First-principles data

With ωB97X-D3(BJ), we obtain for the gas-phase protolysis Pt(CH3)(cod)Cl + HCl → Pt(cod)Cl2 + CH4 (cod: 1,5-cyclooctadiene) a Pt-C distance (reacting bond in the first reactant) of 2.04 Å, a Pt-C Mayer bond order (reacting bond in the first reactant) of 0.92, a Hirshfeld charge on the Pt in the first reactant of 0.39 e, a H-Cl distance (reacting bond in the second reactant) of 1.28 Å and a H-Cl Mayer bond order (reacting bond in the second reactant) of 0.99.
With ωB97X-D3(BJ), we obtain for the pre-reaction complex of the gas-phase insertion Pt(CH3)2(CO)2 + SiF2 → Pt(SiF2CH3)(CH3)(CO)2 (singlet state) a Pt-C distance (bond that the reaction breaks) of 2.08 Å, a Pt-C Mayer bond order (bond that the reaction breaks) of 0.89, a Pt-Si distance (bond that the reaction forms) of 2.59 Å, a Pt-Si Mayer bond order (bond that the reaction forms) of 0.66, a Si-C distance (bond that the reaction forms) of 3.40 Å and a Si-C Mayer bond order (bond that the reaction forms) of 0.02.